Calculated properties

InGaZnO$_4$ (amorphous, quench rate = 270 K/ps), O atom (bonded to 1 In, 1 Ga and 1 Zn; 2.69 Å from the defect) at an O vacancy holding one H (charge -1; as H on metal; the missing O was bonded to 1 In, 1 Ga and 2 Zn; nearest metals Ga at 1.9 Å, Zn at 2.1 Å, In at 2.3 Å, Ga at 2.4 Å and Zn at 2.5 Å) / r²SCAN (remark: such values missed their lab check; a learned potential made the glass; metals trap two of the electrons, and in HSE06 such forms are almost never as stable as charge +1) / ¹⁷O QCC (C_Q): 5.22 MHz / EFG asymmetry parameter η: 0.87
the reaction Nb(N(CH3)2)5(g) + 2 SiH4(g) → NbSi2(s) + 5 CH3NCH2(g) + 13/2 H2(g) / optB88-vdW//rev-vdW-DF2 (remark: this method missed its lab check, putting depositions too far uphill) / ΔE$_{rxn}$ (electronic): 5.11 eV / free energy change of the reaction at 200 °C, 1 bar of each gas: -1.51 eV / free energy change of the reaction at 300 °C, 1 bar of each gas: -2.69 eV / free energy change of the reaction at 400 °C, 1 bar of each gas: -3.87 eV
gaseous GeCl(NH2)2, name: diamidochlorogermanium / binary-encounter-Bethe (BEB) theory on Hartree-Fock orbitals with an ωB97M-V threshold (remark: not checked against measurements) / peak total electron-impact ionisation cross-section: 11.3 Å² / electron ionization (EI) cross-section peak energy: 72 eV
wurtzite AlN alloyed with Ca and Si at 16.7% and 16.7% of the cation sites, respectively, (0001) film, 0% biaxial strain, one Al$_{32}$Ca$_8$Si$_8$N$_{48}$ SQS, single-domain / LDA (remark: the same calculation in r2SCAN+rVV10 missed its lab check) / d$_{33}$,eff of a clamped film along the film normal: 4.54 pm/V
ZrO$_2$ in the tetragonal P42/nmc structure with Lu replacing 6.25% of the cations, charge-balanced by vacancies on 1.56% of the O sites, σ = 0, single SQS configuration, Zr$_{30}$Lu$_2$O$_{63}$ / r2SCAN+rVV10 / effective number of nearest neighbors of Lu: 7.6 / average bond length of Lu: 2.282 Å / effective number of nearest neighbors of Zr: 6.8 / average bond length of Zr: 2.158 Å / effective number of nearest neighbors of O: 3.5 / average bond length of O: 2.165 Å
gas-phase ligand exchange Cu(iPr-amd) + AlCl3 → CuCl + Al(iPr-amd)Cl2, iPr-amd: N,N'-diisopropylacetamidinate / ωB97M-V//ωB97X-D3(BJ) (remark: not checked against measurements) / heat of reaction ΔH at 298 K: -149.7 kJ/mol / reaction free energy ΔG at 100 °C and 1 bar: -142.0 kJ/mol / reaction free energy ΔG at 200 °C and 1 bar: -139.3 kJ/mol / reaction free energy ΔG at 300 °C and 1 bar: -136.5 kJ/mol / reaction free energy ΔG at 400 °C and 1 bar: -133.6 kJ/mol
I_Te in free-standing monolayer 2H-MoTe$_2$ / r2SCAN+rVV10 (remark: not checked against measurements) / E$_f$^0 referenced to solid iodine and solid tellurium: 1.17 eV
the reaction Al(CH3CH(CH2)CH3)2Cl* → Al(CH3CH(CH2)CH3)2* + Cl* on Al-terminated Al3Ta(110) / harmonic transition-state theory on r2SCAN+rVV10//rev-vdW-DF2 (remark: the same calculation in rev-vdW-DF2 missed its lab check on barriers) / 300 °C reverse rate constant per site at unit coverages, log10(k/s⁻¹): 12.1 / log10 of the reactive sticking coefficient at 300 °C: 0.0
bare (110)-oriented molybdenum surface, S atom (bonded to 2 C, and to Mo of the surface) of intact adsorbed thiophene, areal coverage of 0.89 per square nanometer / PBEsol ΔSCF on r2SCAN+rVV10 geometries (remark: not checked against measurements; at best metastable, as a reacted form is lower) / core-level S 2p3/2 binding-energy shift (relative to S bonded to 2 C in gaseous thiophene, after adding the adsorbate-free surface's work function): -1.90 eV
pristine In$_{0.5}$Ga$_{0.5}$As(110) surface, etch step *AsH2 + *AsH → *As + AsH3(g) (AsH3 forming from AsH2 and a neighbouring AsH; once the site has reacted with 3 HF), 1.46 nm² slab cell / rev-vdW-DF2//r2SCAN+rVV10 (remark: not checked against measurements; a better way to the gas may need less; the alloy is an ordered stand-in) / desorption energy of the product molecule: 0.62 eV
amorphous In-Ga-Zn oxide (In:Ga:Zn = 3:1:2), O atom (bonded to 1 In, 1 Ga and 1 Zn; 2.87 Å from the defect) at an O vacancy (charge +2; the missing O was bonded to 1 In and 3 Zn; nearest metals Zn at 2.2 Å, In at 2.3 Å, Zn at 2.5 Å, Zn at 2.5 Å and Zn at 3.4 Å) / HSE06 on r2SCAN geometries (remark: such values missed their lab check; a learned potential made the glass) / ¹⁷O QCC (C_Q): 5.85 MHz
4L-MoSe$_2$ (AbA/BcB/CaC/BcB), stacking sequence read from the bottom up, capital letters denote anions / rev-vdW-DF2 (remark: not checked against measurements) / theoretical energy band gap: 0.94 eV
H-terminated Si(100)-(2×1) (one H per dimer atom), etch step (*O)(*Si)(*SiH)SiH + HCl(g) → (*O)(*SiH)SiHCl + *SiH (HCl breaking the Si-Si back bond; O inserted in one of its back bonds), A$_{cell}$ = 1.18 nm² / HSE06-D3(BJ)//r2SCAN+rVV10 (remark: its k-points omit Γ, so the gap may be too wide) / theoretical E$_g$ of the thin slab before reaction, surface states included: 2.29 eV / vacuum-aligned HOMO level of the starting slab: -5.59 eV / E$_{LUMO}$ (slab, before reaction, vs. vacuum): -3.31 eV / theoretical E$_g$ of the thin slab with adsorbed products, surface states included: 2.31 eV
gas-phase bond fission of POCl$_3$ yielding POCl$_2$ + Cl / CCSD(T)//ωB97X-D3(BJ) (remark: not checked against measurements) / energy required to break the bond at T = 0 K: 3.67 eV
bare NiAl(110), O atom (bonded to C, and to Al of the surface; accepting an H bond from O) of intact adsorbed hexafluoroacetylacetone (enol), coverage 1.08 per nm² / r2SCAN ΔSCF on r2SCAN+rVV10 geometries (remark: not checked against measurements) / core-level O 1s binding-energy shift (relative to O bonded to C in gaseous Hhfac, after adding the adsorbate-free surface's work function): -2.91 eV / initial-state part of the O 1s shift (relative to O bonded to C in gaseous Hhfac, after adding the adsorbate-free surface's work function): -0.44 eV / final-state (screening) part of the O 1s shift (relative to O bonded to C in gaseous Hhfac, after adding the adsorbate-free surface's work function): -2.47 eV
Al-terminated θ-CuAl2(110) with one surface Al vacancy per cell, cut with its top layer 1.35 Å above the next (Al) layer, termination variant 1, 163 Å² surface cell / r²SCAN (remark: not checked against measurements) / k∥-conserving fraction of electron reflection: 0.69 / fraction of electrons reflected into a different band: 0.29
MoOCl on Si-terminated tetragonal MoSi$_2$(112) / detailed balance with unit sticking on rev-vdW-DF2 (remark: this method missed its lab check on binding energies) / log₁₀ of the desorption rate coefficient in s⁻¹ at 200 °C: -41.2 / log₁₀ of the desorption rate coefficient in s⁻¹ at 300 °C: -30.8 / log₁₀ of the desorption rate coefficient in s⁻¹ at 400 °C: -23.5
a 6-atom Ir cluster on Ta(110), unreacted with the surface / r2SCAN+rVV10 (remark: this method missed its lab check) / energy of the heaped or upright form less the flat-lying form: 3.19 eV
α-cristobalite SiO2(101) with 4.9 single silanols per nm², etch step (*O)2Si(OH)2 + HCOOH(g) → (*O)Si(OCHO)(OH)2 + *OH (HCOOH breaking the Si-O back bond; once the site has reacted with 1 H2O), 1.63 nm² cell / transition-state theory on RPBE//r2SCAN+rVV10 (remark: r2SCAN+rVV10 missed its lab check on barriers) / log10 reaction rate (s⁻¹ per free site, from gas, 1 Torr, 250 °C): -12.1 / log10 reaction rate (s⁻¹ per free site, from gas, 1 Torr, 600 °C): -7.1 / common logarithm of the rate coefficient in s⁻¹ for crossing the barrier from the adsorbed state at 25 °C: -13.8 / common logarithm of the rate coefficient in s⁻¹ for crossing the barrier from the adsorbed state at 250 °C: -2.7 / common logarithm of the rate coefficient in s⁻¹ for crossing the barrier from the adsorbed state at 600 °C: 3.2
fluorinated w-ZnO(10$\bar{1}$0) (11.9 F/nm²), reaction Zn(N2H4)* + N2H4(g) → Zn(N2H4)2* at a top Zn atom (originally bonded to 4 F and 1 O), 1.34 nm² slab cell / RPBE//r2SCAN+rVV10 (remark: not checked against measurements; a state may be metastable; the surface is metastable, as it has a lower form) / energy of reaction for ligand uptake: -0.60 eV
gas-phase reaction Li(allyl) → Li + allyl / a collision-limit estimate on CCSD(T)//PBE0-D3(BJ) (remark: not checked against measurements; the program warned about an electronic state) / log10 of an upper bound on the high-pressure rate constant in s⁻¹ at 200 °C: -6.9 / log10 of an upper bound on the high-pressure rate constant in s⁻¹ at 300 °C: -2.9 / log10 of an upper bound on the high-pressure rate constant in s⁻¹ at 400 °C: 0.0
CHCHCHCHC* dissociation to CHCHCHC* + CH* on Si-terminated TiSi$_2$ (C54) (111) / harmonic transition-state theory on RPBE//rev-vdW-DF2 (remark: the surface itself rearranges) / lg(k$_{fwd}$/s⁻¹) at 200 °C: -5.3 / lg(k$_{fwd}$/s⁻¹) at 300 °C: -2.2 / lg(k$_{fwd}$/s⁻¹) at 400 °C: 0.0 / 300 °C reverse rate constant per site at unit coverages, log10(k/s⁻¹): 3.5
electron-attachment-induced fragmentation of vapor-phase GaHF$_2$ into GaHF⁻ and neutral F / r2SCAN-D4//ωB97X-D3(BJ) (remark: not checked against measurements) / thermochemical threshold E$_{th}$(0 K): 3.77 eV
gaseous Al(OH)3, name: trihydroxoaluminium / ωB97X-D3(BJ) / r(Al-O) (center to ligand): 1.693 Å / ∠O–Al–O: 120 degrees